Calculated properties

YSeCl (space group Pca21) was studied in a learned potential, on a structure that the potential relaxed and DFT didn't, where its mean atomic volume of the structure optimised with a machine-learned potential and not with DFT equals 25.55 Å3/atom, its energy of formation ΔE_f from a machine-learned interatomic potential at the geometry optimized with that potential rather than DFT equals -2.336 eV atom⁻¹ and its energy relative to competing phases from a machine-learning potential, on a geometry optimized with the potential but not with DFT equals 59 meV/atom.

Within the study of adsorption in HSE06 (starting from r2SCAN's structures), a (110) slab of orthorhombic ZnAlCrS₄ (space group Imma) (slab: large) is found to have a ΔE_ads(CO) at the HSE06 level of -0.67 eV.

rhombohedral As₂Se₃ (space group R3c) was studied in r2SCAN+D4, where its net spin moment equals 0.00 μ_B/atom.

Within HSE06, tetragonal Ba₂AgNb₃O₁₀ (space group I-4m2) is found to have a calculated bandgap of 2.42 eV.

Within r2SCAN, tetragonal Zr₂TaN₃ (space group I4/mmm) is found to have a net spin moment of 0.00 μ_B/atom.

Within r2SCAN, Mn2Co6Al7Pb (space group P4/nmm) is found to have a highest magnetic moment on any atom of 3.58 μ_B, a volume magnetization μ_0M of 0.00 T, an unsigned degree of spin polarisation at E_F of 0.00 % and an energy change from FM to the most stable non-FM ordering of -6 meV per magnetic atom.

trigonal BaMg₃GeBiF (space group P-3m1) was studied in r2SCAN+rVV10, where its D_calc equals 4.80 g/cc and its cohesive energy E_c equals 3.46 eV atom⁻¹.

Within r2SCAN, rhombohedral Ti₃Pt₂C₂ (space group R-3m) is found to have a calculated bandgap of 0.00 eV.